We ran PBEsol on HSE06 geometries on a nearest-neighbor Mg_Al–S_N pair in wurtzite AlN (P6₃mc, No. 186) (charge +1, spin 1/2, about Cs symmetry, nucleus: N with 3 Al at 1.90 to 1.96 Å and 1 Mg at 2.12 Å, with the most spin) and found that its isotropic ¹⁴N hyperfine coupling a is 10.3 MHz, its axial ¹⁴N hyperfine coupling b (A∥ = a + 2b) is 21.3 MHz, its quadrupole coupling eQVzz/h of ¹⁴N is 3.11 MHz and its net spin on the atom (in its Voronoi cell) is 0.457 electrons.